compound	symmetry	theory	Hill-averaged shear modulus G_H [GPa]	polycrystalline Young's modulus (Hill) [GPa]	VRH Poisson's ratio	Vickers hardness (empirical model) [GPa]	longitudinal sound velocity v_l (polycrystalline) [km/s]	speed of sound (shear waves, polycrystal) [km/s]
InGa3PSb3	Amm2	PBEsol	29.70	75.34	0.268	4.485	4.168	2.346